Task: estimate the r²SCAN with semicore states result for an O atom (bonded to 3 In at 2.07 to 2.26 Å) in amorphous InGaZnO4 (defect-free, quenched sample 7) (remark: such values missed their lab check; a learned potential made the glass).
Answer: ¹⁷O C_Q 5.36 MHz